DFT-PBEsol gives diffusion of the N self-interstitial along the Σ13 (510)[001] symmetric tilt grain boundary in rock-salt TiN (remark: not checked against measurements) a defect segregation energy, E$_{seg}$, from the TiN bulk to the boundary (negative for attraction) of -4.30 eV.